DFT results

With r2SCAN+rVV10, we obtain for trigonal Sn3As2Se6 in P-3 an elastic constant C15 of -1.0 GPa.

With r2SCAN+U+rVV10, we obtain for Co(SO4)2 in C2/m an elastic constant C46 of -1.9 GPa.